Relaxed structures from a DFT study of these cases:
- a Si vacancy with added 2 H near the interface of HfO2/SiO2 on Si(001)
- a Si vacancy near the interface of HfO2/SiO2 on Si(001)

They can include metastable forms and reference structures, such as a clean host or a free molecule. Learned potentials proposed many of the starting structures, and made any amorphous part.

A periodic cell (H6Hf33O130Si121, charge +1, net moment 1 μB), relaxed in r2SCAN:
290
Lattice="10.8885 0 0 0 10.8885 0 1.0762 -0.3654 37.9438" pbc="T T T"
O 2.839 2.745 0.144
O 8.303 8.126 0.197
Si 9.45 9.277 0.23
Si 4.022 3.866 0.255
Si 1.993 7.051 0.341
Si 1.577 1.744 0.39
Si 4.091 9.397 0.386
Si 7.501 1.805 0.533
Si 7.188 6.977 0.466
Si 9.172 3.589 0.575
Si 0.229 8.153 1.514
Si 2.814 0.061 1.588
Si 5.662 2.788 1.623
Si 8.474 0.029 1.688
Si 3.017 5.471 1.697
Si 5.619 8.203 1.717
Si 0.086 2.774 1.833
Si 8.295 5.391 1.775
Si 4.257 1.389 2.945
Si 1.548 4.169 3.042
Si 9.772 6.803 2.968
Si 1.513 9.538 2.966
Si 7.021 9.583 3.015
Si 6.908 4.11 3.128
Si 4.326 6.814 3.1
Si 9.766 1.304 3.168
Si 8.388 8.175 4.346
Si 5.615 0.039 4.354
Si 2.91 2.746 4.354
Si 8.328 2.714 4.415
Si 0.198 5.5 4.416
Si 2.891 8.198 4.36
Si 5.625 5.472 4.509
Si 0.239 10.842 4.468
Si 9.709 4.103 5.739
Si 4.264 9.557 5.723
Si 1.583 1.377 5.763
Si 6.966 1.368 5.759
Si 4.231 4.088 5.777
Si 7.042 6.84 5.774
Si 1.549 6.856 5.759
Si 9.721 9.503 5.774
Si 2.928 0.019 7.134
Si 8.344 0.002 7.106
Si 5.621 2.735 7.117
Si 11.061 2.735 7.101
Si 2.887 5.478 7.114
Si 8.38 5.46 7.143
Si 5.636 8.204 7.096
Si 11.074 8.167 7.156
Si 1.513 4.12 8.448
Si 4.275 6.833 8.449
Si 4.292 1.383 8.488
Si 9.701 1.356 8.471
Si 6.984 4.09 8.47
Si 9.726 6.813 8.53
Si 1.553 9.536 8.488
Si 7.021 9.525 8.476
Si 5.647 -0.003 9.844
Si 11.049 -0.011 9.843
Si 2.897 2.78 9.774
Si 5.646 5.489 9.809
Si 2.93 8.176 9.846
Si 8.316 2.726 9.866
Si 11.073 5.438 9.88
Si 8.347 8.176 9.891
Si 1.571 1.379 11.086
Si 4.239 4.166 11.119
Si 7.094 1.212 11.186
Si 9.679 4.075 11.214
Si 1.561 6.822 11.209
Si 6.982 6.799 11.238
Si 4.343 9.504 11.197
Si 9.691 9.544 11.27
H 5.101 3.22 11.896
Si 2.993 0.079 12.407
Si 11.072 2.654 12.447
Si 8.334 5.441 12.602
Si 2.968 5.516 12.593
Si 5.683 8.171 12.645
Si 11.096 8.167 12.615
Si 8.317 -0.024 12.768
H 6.255 3.139 13.553
Si 1.567 4.033 13.706
Si 1.692 9.588 13.752
Si 4.315 1.204 13.979
Si 9.814 1.333 13.958
Si 9.741 6.779 13.966
Si 4.268 6.886 14.049
Si 7.126 4.165 14.196
Si 7.008 9.457 14.183
Si 2.679 2.522 15.069
Si 11.018 5.183 15.113
Si 0.597 0.173 15.178
Si 3.278 8.721 15.246
Si 8.83 2.975 15.292
Si 5.099 10.331 15.309
Si 5.865 5.786 15.379
Si 8.266 7.847 15.496
O 1.613 1.389 15.579
O 9.992 4.049 15.76
O 7.033 6.835 15.822
H 0.939 5.856 16.152
O 3.074 3.341 16.408
O 8.274 2.158 16.587
O 11.24 10.25 16.578
H 5.386 -0.119 16.704
O 2.484 8.609 16.698
O 5.086 5.45 16.761
O 8.95 8.115 16.962
Si 1.306 9.354 17.567
O 6.521 3.593 17.818
Si 2.612 3.377 17.969
O 10.064 5.923 17.974
Si 7.884 2.741 18.055
O 1.096 3.989 18.095
Si 5.336 4.651 18.142
Si 9.806 7.507 18.219
O 11.238 8.256 18.26
O 2.692 1.88 18.542
O 9.244 3.5 18.547
O 3.861 4.179 18.652
Si 10.531 4.517 18.671
O 2.01 10.254 18.704
O 7.402 1.568 19.025
O 5.975 5.562 19.308
Si 2.097 0.762 19.536
O 9.006 7.733 19.633
O 0.593 1.279 19.887
O 6.674 10.092 19.987
O 10.755 4.796 20.232
Si 7.54 0.563 20.275
O 9.144 0.29 20.396
Si 6.404 5.198 20.832
O 2.965 0.599 20.878
Si 10.402 1.05 21.046
O 7.848 4.541 21.092
Si 9.207 8.005 21.229
Hf 6.006 8.824 21.33
O 5.297 4.166 21.45
O 6.398 6.68 21.512
O 10.385 8.969 21.559
O 7.113 1.205 21.681
O 3.266 5.769 21.661
Hf 9.736 4.484 21.839
O 10.046 2.438 21.883
O 4.153 8.244 21.865
O 9.334 6.599 22.086
O 1.557 7.707 22.144
O 7.872 8.593 22.056
O 2.864 3.153 22.172
Si 3.898 4.378 22.2
O 11.035 0.291 22.331
Si 3.023 7.199 22.364
O 5.389 10.3 22.587
Hf 3.167 1.048 22.801
O 11.305 4.83 23.149
Hf 0.699 9.244 23.116
Hf 7.593 6.659 23.34
O 2.587 9.968 23.284
Hf 6.588 0.859 23.562
O 4.917 1.978 23.596
O 1.596 1.823 23.729
O 6.48 5.03 23.818
O 3.845 4.617 23.855
O 8.871 4.88 23.948
Hf 10.441 1.55 23.954
O 8.418 2.002 24.012
O 3.355 7.225 24.04
O 5.886 7.638 24.032
Hf 4.438 9.21 24.133
Hf 1.854 3.838 24.178
Hf 10.437 6.046 24.738
O 11.47 7.84 24.653
O 10.637 10.613 24.729
O 8.739 7.47 24.792
O 6.222 10.157 24.903
Hf 7.512 3.624 25.012
Hf 5.046 5.942 24.982
O 3.72 0.351 25.052
O 11.005 3.085 25.255
O 1.386 5.492 25.471
O 6.591 1.683 25.559
Hf 4.55 2.217 25.73
O 2.722 3.02 25.9
O 5.594 4.028 25.925
Hf 2.16 7.33 26.007
O 3.718 8.786 26.031
O 6.703 6.286 26.32
O 3.765 6.038 26.505
O 8.604 9.781 26.525
O 9.793 6.004 26.61
Hf 6.82 -0.238 26.769
O 1.455 0.787 26.845
Hf 8.299 7.599 26.787
Hf 10.522 10.434 26.784
O 7.999 3.77 26.906
O 1.279 9.13 26.864
Hf 3.019 10.487 26.901
O 9.923 1.466 27.03
Hf 0.936 2.726 27.154
O 4.692 0.897 27.353
O 6.499 8.819 27.559
Hf 6.508 4.926 27.886
O 9.973 7.952 28.021
O 1.944 6.913 28.067
O 7.267 1.139 28.2
O 10.389 3.922 28.203
O 2.239 3.798 28.317
Hf 8.875 2.505 28.375
O 4.903 3.67 28.439
Hf 3.375 5.479 28.485
O 8.021 6.181 28.546
Hf 9.953 5.863 28.747
O 5.221 6.392 28.846
O 2.768 9.729 28.86
O 10.617 10.343 28.868
Hf 0.833 8.522 28.97
Hf 5.594 1.888 29.198
O 0.919 1.874 29.344
O 7.292 3.478 29.4
Hf 5.761 8.332 29.385
O 5.403 10.487 29.654
O 3.725 1.514 29.897
O 11.067 6.946 30.113
Hf 2.35 2.976 30.195
O 9.273 1.892 30.273
O 2.902 5.121 30.375
O 7.375 8.207 30.366
Hf 3.6 10.37 30.513
Hf 10.892 0.498 30.578
O 9.527 4.675 30.737
O 4.397 8.476 30.887
O 0.919 9.371 30.879
O 5.845 2.507 31.234
Hf 7.921 3.252 31.386
O 1.936 0.868 31.6
O 1.047 3.699 31.647
Si 7.702 8.412 31.934
Si 10.569 4.514 31.951
O 3.493 3.388 32.066
O 7.063 4.934 32.07
Hf 11.154 7.875 32.122
O 9.163 7.852 32.204
O 9.873 0.097 32.271
O 2.385 7.222 32.253
O 7.45 9.96 32.304
Hf 2.505 5.194 32.445
Si 4.822 2.605 32.503
O 7.802 1.718 32.63
O 11.225 5.824 32.62
O 3.202 9.846 32.696
O 6.491 7.598 32.753
Si 8.399 0.253 32.909
O 4.25 1.126 32.89
O 4.712 5.95 32.938
Hf 4.047 7.962 32.945
Si 2.736 0.482 32.985
O 9.752 3.601 33.059
Si 6.362 5.945 33.08
O 5.43 3.323 33.838
O 11.191 8.724 33.921
O 1.911 0.784 34.307
O 2.42 5.201 34.414
O 8.251 0.07 34.536
O 7.17 5.839 34.499
Si 9.968 3.446 34.713
O 3.403 7.624 34.813
O 11.491 2.892 35.068
O 9.244 7.472 35.241
O 3.472 2.544 35.333
O 8.776 2.519 35.257
O 9.624 4.918 35.279
Si 10.743 8.141 35.343
Si 1.939 1.965 35.424
Si 5.098 2.802 35.357
Si 2.427 6.46 35.421
Si 7.797 1.249 35.538
O 6.184 1.578 35.521
Si 8.471 6.064 35.453
O 11.812 6.991 35.738
O 5.421 3.813 36.605
O 10.785 9.231 36.587
O 1.84 1.277 36.897
O 2.856 5.886 36.892
O 8.139 0.782 37.044
O 7.848 5.998 36.96
H 5.817 9.604 37.122
H 10.746 3.661 37.201
O 4.082 7.897 37.871

A periodic cell (H6Hf33O130Si121, charge +1, net moment 1 μB), relaxed in r2SCAN:
290
Lattice="10.8885 0 0 0 10.8885 0 1.0762 -0.3654 37.9438" pbc="T T T"
O 2.857 2.732 0.142
O 8.321 8.115 0.197
Si 9.466 9.268 0.232
Si 4.038 3.855 0.257
Si 2.01 7.044 0.34
Si 1.593 1.733 0.39
Si 4.112 9.386 0.384
Si 7.519 1.797 0.529
Si 7.204 6.968 0.467
Si 9.191 3.579 0.572
Si 0.249 8.143 1.509
Si 2.832 0.049 1.582
Si 5.682 2.776 1.619
Si 8.49 0.021 1.684
Si 3.034 5.463 1.692
Si 5.638 8.195 1.717
Si 0.103 2.763 1.831
Si 8.313 5.379 1.77
Si 4.279 1.375 2.94
Si 1.567 4.157 3.039
Si 9.791 6.792 2.961
Si 1.534 9.526 2.963
Si 7.042 9.573 3.014
Si 6.931 4.094 3.126
Si 4.347 6.802 3.098
Si 9.786 1.291 3.166
Si 2.934 2.734 4.342
Si 8.413 8.165 4.335
Si 5.636 0.025 4.354
Si 8.351 2.7 4.415
Si 0.218 5.487 4.411
Si 2.914 8.185 4.357
Si 5.648 5.458 4.5
Si 0.261 10.827 4.46
Si 1.612 1.363 5.747
Si 9.737 4.091 5.742
Si 4.285 9.54 5.728
Si 6.989 1.354 5.757
Si 4.254 4.075 5.769
Si 1.568 6.844 5.755
Si 7.067 6.825 5.758
Si 9.744 9.49 5.768
Si 2.947 0.007 7.129
Si 8.371 -0.014 7.092
Si 0.216 2.713 7.092
Si 5.638 2.726 7.107
Si 2.911 5.462 7.113
Si 8.403 5.454 7.133
Si 5.673 8.177 7.087
Si 0.211 8.153 7.152
Si 9.731 1.355 8.449
Si 4.319 1.365 8.48
Si 1.534 4.123 8.457
Si 7.009 4.078 8.453
Si 4.278 6.828 8.452
Si 9.744 6.806 8.526
Si 1.569 9.529 8.487
Si 7.034 9.514 8.458
Si 5.684 -0.025 9.804
Si 11.061 -0.02 9.831
Si 2.925 2.742 9.798
Si 8.363 2.712 9.811
Si 5.691 5.475 9.825
Si 11.085 5.43 9.889
Si 2.952 8.18 9.857
Si 8.368 8.176 9.875
Si 4.124 4.303 11.046
Si 1.556 1.375 11.099
Si 7.032 1.311 11.162
Si 9.665 4.077 11.205
Si 1.569 6.826 11.207
Si 6.992 6.83 11.241
Si 4.356 9.535 11.195
Si 9.696 9.549 11.269
H 6.067 2.209 11.877
Si 2.992 0.096 12.417
Si 11.05 2.661 12.447
Si 8.324 5.454 12.598
Si 5.681 8.198 12.643
Si 11.095 8.178 12.62
Si 8.3 -0.002 12.705
Si 2.963 5.524 12.655
H 6.105 3.275 13.555
Si 1.519 4.046 13.72
Si 1.668 9.626 13.758
Si 9.763 1.345 13.944
Si 4.24 1.256 14.02
Si 9.71 6.811 13.965
Si 4.263 6.938 14.065
Si 7.065 4.223 14.19
Si 6.994 9.512 14.166
Si 2.608 2.542 15.105
Si 10.962 5.207 15.111
Si 0.542 0.199 15.186
Si 8.765 2.99 15.268
Si 3.255 8.766 15.251
Si 5.079 10.374 15.305
Si 5.851 5.843 15.402
Si 8.242 7.902 15.5
O 1.518 1.435 15.623
O 9.92 4.074 15.732
O 7 6.911 15.848
H 0.889 5.855 16.161
O 3.035 3.371 16.426
O 8.216 2.183 16.57
O 11.201 10.247 16.572
H 5.376 -0.101 16.705
O 2.465 8.633 16.703
O 5.067 5.486 16.776
O 8.944 8.154 16.96
Si 1.28 9.372 17.568
O 6.472 3.6 17.83
Si 7.844 2.757 18.048
Si 2.577 3.409 17.987
O 10.027 5.945 17.973
O 1.057 4.011 18.098
Si 5.304 4.677 18.153
Si 9.785 7.531 18.221
O 11.224 8.269 18.268
O 9.205 3.52 18.529
O 2.67 1.915 18.564
O 3.823 4.223 18.662
Si 10.49 4.538 18.67
O 1.983 10.286 18.693
O 7.386 1.573 19.015
O 5.957 5.582 19.316
Si 2.072 0.784 19.541
O 8.983 7.756 19.634
O 0.568 1.296 19.892
O 6.654 10.104 19.988
O 10.716 4.81 20.231
Si 7.518 0.576 20.274
O 9.121 0.302 20.402
Si 6.388 5.21 20.838
O 2.94 0.607 20.881
Si 10.379 1.062 21.052
O 7.829 4.548 21.096
Si 9.189 8.019 21.232
Hf 5.99 8.835 21.331
O 5.281 4.176 21.451
O 6.385 6.691 21.52
O 10.37 8.978 21.561
O 7.088 1.223 21.677
O 3.25 5.778 21.663
Hf 9.715 4.494 21.847
O 10.028 2.449 21.89
O 4.139 8.253 21.869
O 9.314 6.611 22.086
O 1.543 7.717 22.146
O 7.856 8.608 22.061
O 2.848 3.162 22.174
Si 3.882 4.388 22.202
O 11.014 0.3 22.336
Si 3.008 7.208 22.367
O 5.373 10.311 22.588
Hf 3.152 1.056 22.803
Hf 0.684 9.253 23.119
O 11.291 4.84 23.15
Hf 7.579 6.671 23.346
O 2.572 9.977 23.287
Hf 6.574 0.869 23.561
O 4.902 1.988 23.599
O 1.581 1.829 23.731
O 6.467 5.039 23.818
O 3.831 4.627 23.856
Hf 10.427 1.558 23.961
O 8.404 2.01 24.012
O 8.858 4.89 23.951
O 3.341 7.234 24.043
O 5.873 7.647 24.039
Hf 4.425 9.219 24.135
Hf 1.84 3.846 24.178
Hf 10.426 6.054 24.741
O 11.459 7.847 24.656
O 10.627 10.619 24.732
O 8.73 7.479 24.796
O 6.212 10.165 24.901
Hf 7.498 3.632 25.013
Hf 5.035 5.949 24.983
O 3.71 0.356 25.054
O 10.993 3.094 25.257
O 1.375 5.499 25.472
O 6.579 1.691 25.56
Hf 4.539 2.223 25.733
O 2.71 3.027 25.9
O 5.582 4.034 25.925
Hf 2.15 7.336 26.009
O 3.709 8.792 26.034
O 6.696 6.288 26.32
O 3.754 6.044 26.506
O 8.594 9.787 26.528
O 9.783 6.009 26.613
Hf 6.809 -0.234 26.768
O 1.446 0.792 26.846
Hf 8.29 7.605 26.79
Hf 10.513 10.438 26.786
O 7.99 3.774 26.906
O 1.27 9.135 26.866
Hf 3.01 10.492 26.905
O 9.916 1.471 27.029
Hf 0.928 2.731 27.156
O 4.684 0.899 27.354
O 6.491 8.822 27.558
Hf 6.501 4.929 27.888
O 9.963 7.957 28.025
O 1.936 6.918 28.069
O 7.26 1.143 28.198
O 10.381 3.926 28.204
O 2.232 3.803 28.317
Hf 8.867 2.509 28.375
O 4.897 3.671 28.439
Hf 3.367 5.485 28.486
O 8.013 6.184 28.549
Hf 9.945 5.867 28.75
O 5.214 6.395 28.846
O 2.76 9.733 28.862
O 10.611 10.348 28.87
Hf 0.825 8.525 28.972
Hf 5.589 1.891 29.2
O 0.916 1.879 29.344
O 7.287 3.482 29.401
Hf 5.758 8.334 29.386
O 5.399 10.488 29.652
O 3.721 1.515 29.897
O 11.061 6.948 30.113
Hf 2.348 2.979 30.195
O 9.268 1.894 30.272
O 2.9 5.123 30.376
O 7.372 8.207 30.367
Hf 3.597 10.371 30.514
Hf 10.89 0.502 30.579
O 9.525 4.676 30.739
O 4.394 8.477 30.886
O 0.913 9.373 30.88
O 5.843 2.508 31.234
Hf 7.918 3.253 31.387
O 1.934 0.868 31.602
O 1.046 3.7 31.647
Si 7.7 8.414 31.934
Si 10.568 4.515 31.953
O 3.492 3.389 32.067
O 7.063 4.936 32.071
Hf 11.153 7.875 32.124
O 9.161 7.855 32.205
O 9.871 0.099 32.27
O 2.384 7.222 32.253
O 7.447 9.963 32.301
Hf 2.504 5.194 32.446
Si 4.821 2.605 32.504
O 7.8 1.719 32.631
O 11.224 5.824 32.621
O 3.201 9.845 32.695
O 6.49 7.6 32.755
Si 8.397 0.254 32.908
O 4.248 1.126 32.889
O 4.713 5.951 32.94
Hf 4.046 7.961 32.946
Si 2.735 0.482 32.985
O 9.753 3.599 33.06
Si 6.362 5.947 33.083
O 5.432 3.321 33.839
O 11.194 8.722 33.923
O 1.914 0.782 34.309
O 2.421 5.199 34.414
O 8.252 0.067 34.535
O 7.173 5.84 34.5
Si 9.972 3.443 34.714
O 3.404 7.623 34.813
O 11.496 2.889 35.069
O 9.249 7.469 35.242
O 3.477 2.543 35.333
O 8.781 2.515 35.258
O 9.628 4.915 35.279
Si 10.748 8.138 35.345
Si 1.944 1.963 35.426
Si 5.103 2.799 35.358
Si 2.431 6.456 35.423
Si 7.802 1.244 35.538
O 6.189 1.574 35.521
Si 8.475 6.062 35.454
O 11.815 6.986 35.739
O 5.431 3.809 36.606
O 10.795 9.228 36.589
O 1.85 1.273 36.898
O 2.865 5.881 36.89
O 8.148 0.774 37.042
O 7.854 5.995 36.961
H 5.842 9.592 37.121
H 10.768 3.652 37.199
O 4.105 7.885 37.865

A periodic cell (H6Hf33O130Si121), relaxed in r2SCAN:
290
Lattice="10.8885 0 0 0 10.8885 0 1.0762 -0.3654 37.9438" pbc="T T T"
O 2.909 2.728 0.136
O 8.371 8.11 0.188
Si 9.511 9.271 0.25
Si 4.085 3.857 0.274
Si 1.641 1.736 0.411
Si 2.056 7.054 0.359
Si 4.16 9.388 0.409
Si 7.248 6.973 0.486
Si 7.564 1.798 0.55
Si 9.238 3.58 0.591
Si 0.299 8.154 1.532
Si 2.883 0.053 1.605
Si 5.735 2.782 1.642
Si 8.54 0.025 1.705
Si 3.081 5.469 1.709
Si 5.689 8.2 1.741
Si 0.156 2.771 1.85
Si 8.365 5.387 1.784
Si 4.333 1.38 2.968
Si 9.845 6.795 2.987
Si 1.592 9.53 2.995
Si 7.093 9.578 3.042
Si 1.62 4.162 3.067
Si 4.4 6.805 3.125
Si 9.844 1.295 3.19
Si 6.998 4.097 3.153
Si 5.694 0.036 4.385
Si 2.993 2.742 4.371
Si 0.278 5.497 4.442
Si 2.976 8.193 4.393
Si 8.466 8.168 4.359
Si 8.43 2.714 4.452
Si 5.705 5.455 4.52
Si 0.324 10.841 4.489
Si 1.679 1.375 5.79
Si 7.046 1.379 5.784
Si 4.311 4.082 5.806
Si 9.829 4.093 5.805
Si 1.632 6.845 5.793
Si 7.124 6.817 5.781
Si 9.8 9.499 5.785
Si 4.349 9.553 5.772
Si 8.441 0.014 7.098
Si 5.728 8.163 7.109
Si 3.015 0.034 7.181
Si 0.345 2.743 7.176
Si 5.693 2.736 7.151
Si 8.455 5.449 7.166
Si 2.976 5.468 7.156
Si 0.267 8.165 7.166
Si 7.106 9.516 8.435
Si 9.81 1.374 8.466
Si 7.049 4.096 8.509
Si 4.348 6.818 8.503
Si 9.818 6.798 8.537
Si 1.625 9.537 8.51
Si 4.38 1.395 8.564
Si 1.72 4.107 8.598
Si 5.745 -0.066 9.79
Si 11.149 0.019 9.85
Si 8.415 2.701 9.822
Si 8.457 8.217 9.845
Si 11.159 5.43 9.904
Si 5.725 5.489 9.892
Si 2.992 8.179 9.873
Si 3.187 2.829 10.038
Si 7.112 1.235 11.143
Si 1.652 1.42 11.126
Si 9.704 4.093 11.197
Si 1.626 6.818 11.239
Si 7.048 6.913 11.185
Si 4.39 9.54 11.208
Si 9.772 9.564 11.261
Si 4.626 4.246 11.567
H 6.133 2.084 11.859
Si 11.055 2.646 12.446
Si 3.033 0.096 12.452
Si 8.322 5.507 12.519
Si 11.148 8.199 12.592
Si 8.319 -0.081 12.699
Si 2.976 5.528 12.684
Si 5.67 8.176 12.651
H 5.305 2.111 13.693
Si 1.489 4.039 13.741
Si 6.687 4.204 13.651
Si 1.656 9.668 13.783
Si 9.697 1.342 13.919
Si 9.7 6.87 13.889
Si 4.193 6.97 14.104
Si 4.207 1.218 14.162
Si 6.947 9.479 14.191
Si 8.421 3.003 14.976
Si 10.773 5.158 15.004
Si 2.532 2.517 15.14
Si 0.463 0.221 15.194
Si 5.813 5.756 15.255
Si 3.207 8.775 15.29
O 9.513 4.155 15.437
Si 5.053 10.318 15.403
Si 8.196 7.836 15.455
O 1.418 1.45 15.698
O 7.059 6.7 15.736
H 0.589 5.682 16.189
O 7.83 2.363 16.362
O 2.983 3.372 16.441
O 11.109 10.223 16.556
O 5.16 5.277 16.674
O 2.385 8.603 16.73
H 5.382 10.677 16.811
O 8.84 8.105 16.951
Si 1.192 9.361 17.553
Si 7.741 2.71 17.945
Si 2.505 3.438 17.982
O 9.927 5.926 18.003
O 6.324 3.464 18.145
O 0.968 3.994 18.061
Si 5.236 4.657 18.152
Si 9.696 7.517 18.208
O 11.13 8.267 18.27
O 9.137 3.46 18.361
O 2.624 1.959 18.605
O 3.715 4.316 18.645
Si 10.391 4.489 18.615
O 1.895 10.304 18.665
O 7.523 1.384 18.825
O 5.872 5.647 19.276
Si 2.002 0.792 19.517
O 8.913 7.76 19.637
O 11.383 1.297 19.879
O 6.627 10.061 19.95
Si 7.495 0.54 20.196
O 10.609 4.695 20.191
O 9.076 0.24 20.481
Si 6.339 5.212 20.776
O 2.866 0.587 20.861
O 7.778 4.541 21.042
Si 10.34 1.037 21.06
Si 9.141 8.004 21.228
Hf 5.962 8.801 21.287
O 5.237 4.176 21.405
O 6.348 6.672 21.508
O 6.991 1.252 21.556
O 10.323 8.953 21.586
O 3.205 5.768 21.653
Hf 9.649 4.464 21.829
O 9.984 2.421 21.904
O 4.114 8.238 21.881
O 2.807 3.155 22.149
O 9.269 6.587 22.07
O 1.513 7.709 22.14
O 7.808 8.59 22.063
Si 3.848 4.376 22.173
O 11.017 0.289 22.331
Si 2.975 7.194 22.364
O 5.361 10.285 22.543
Hf 3.099 1.043 22.768
O 11.247 4.822 23.128
Hf 0.657 9.242 23.116
Hf 7.537 6.648 23.333
O 2.551 9.964 23.276
Hf 6.541 0.873 23.47
O 4.859 1.965 23.55
O 1.552 1.826 23.724
O 3.805 4.606 23.833
O 6.43 5.011 23.807
O 8.818 4.873 23.944
Hf 10.399 1.549 23.956
O 8.367 1.988 23.971
O 3.309 7.213 24.037
O 5.842 7.622 24.044
Hf 4.409 9.206 24.106
Hf 1.806 3.842 24.155
Hf 10.395 6.041 24.719
O 11.428 7.838 24.651
O 10.607 10.611 24.727
O 8.7 7.462 24.778
O 6.195 10.171 24.85
O 3.684 0.345 25.041
Hf 7.461 3.611 25.003
Hf 5.002 5.926 24.975
O 10.964 3.085 25.249
O 1.347 5.491 25.448
O 6.542 1.685 25.506
Hf 4.506 2.203 25.693
O 2.683 3.022 25.882
O 5.55 4.017 25.924
Hf 2.126 7.326 25.996
O 3.687 8.782 26.011
O 6.674 6.276 26.312
O 3.726 6.031 26.498
O 8.578 9.778 26.503
O 9.763 6.004 26.598
Hf 6.795 -0.23 26.717
O 1.432 0.784 26.841
Hf 8.272 7.595 26.772
Hf 10.496 10.425 26.781
O 7.965 3.761 26.892
O 1.257 9.129 26.857
Hf 2.997 10.482 26.891
O 9.9 1.459 27.017
Hf 0.918 2.725 27.145
O 4.663 0.906 27.332
O 6.465 8.837 27.535
Hf 6.487 4.926 27.886
O 9.95 7.957 28.006
O 1.916 6.91 28.058
O 7.238 1.145 28.158
O 10.364 3.921 28.189
O 2.22 3.804 28.308
Hf 8.852 2.501 28.362
O 4.884 3.686 28.462
Hf 3.358 5.486 28.485
O 8.002 6.18 28.541
Hf 9.936 5.864 28.738
O 5.203 6.408 28.833
O 2.757 9.725 28.851
O 10.601 10.343 28.866
Hf 11.703 8.521 28.964
Hf 5.578 1.885 29.191
O 0.911 1.88 29.342
O 7.284 3.478 29.393
Hf 5.751 8.349 29.374
O 5.388 10.5 29.649
O 3.709 1.515 29.886
O 11.048 6.948 30.101
Hf 2.346 2.983 30.19
O 9.258 1.881 30.255
O 2.886 5.126 30.372
O 7.368 8.225 30.355
Hf 3.582 10.37 30.51
Hf 10.887 0.5 30.573
O 9.532 4.665 30.737
O 4.394 8.483 30.877
O 0.92 9.37 30.872
O 5.846 2.5 31.227
Hf 7.919 3.25 31.382
O 1.933 0.865 31.602
O 1.053 3.694 31.652
Si 7.705 8.419 31.924
Si 10.573 4.509 31.955
O 3.506 3.394 32.058
O 7.071 4.933 32.073
Hf 11.161 7.876 32.128
O 2.393 7.219 32.249
O 9.168 7.861 32.185
O 9.877 0.102 32.267
O 7.456 9.966 32.304
Si 4.829 2.604 32.505
Hf 2.511 5.192 32.455
O 7.809 1.72 32.626
O 11.232 5.824 32.611
O 6.501 7.6 32.745
O 3.201 9.845 32.69
Si 8.405 0.257 32.915
O 4.251 1.124 32.877
O 4.727 5.953 32.941
Hf 4.054 7.962 32.946
Si 2.738 0.482 32.988
O 9.766 3.598 33.066
Si 6.378 5.948 33.089
O 5.446 3.312 33.839
O 11.201 8.721 33.921
O 1.929 0.785 34.317
O 2.44 5.209 34.417
O 8.268 0.072 34.538
O 7.193 5.849 34.502
Si 9.992 3.446 34.725
O 3.418 7.63 34.806
O 11.519 2.89 35.071
O 9.267 7.475 35.238
O 3.499 2.547 35.328
O 8.8 2.515 35.257
O 9.645 4.92 35.279
Si 1.968 1.963 35.443
Si 5.127 2.8 35.37
Si 2.451 6.464 35.435
Si 10.765 8.144 35.356
O 6.212 1.573 35.523
Si 8.493 6.068 35.468
Si 7.825 1.245 35.557
O 11.831 6.986 35.73
O 5.465 3.811 36.609
O 10.828 9.231 36.594
O 1.891 1.276 36.911
O 2.894 5.901 36.897
O 7.882 6.004 36.973
O 8.184 0.781 37.054
H 5.891 9.594 37.145
H 10.805 3.643 37.21
O 4.159 7.885 37.87
